r2SCAN+rVV10 run on cubic ZrO₂(111) grown on 1L MoS₂ (remark: it rests on a soft mode; an idealized interface; this method failed its lab check) finished: relaxed-ion A/C of the interface = 9.3 m²/F, static EOT adder with relaxed ions = 3.2 Å
r2SCAN+rVV10 run on Pm-3m LaAlO3(110) on Im-3m Nb(110) (remark: an idealized interface; this method failed its lab check) finished: relaxed-ion A/C of the interface = 0.1 m²/F, static EOT adder with relaxed ions = 0.0 Å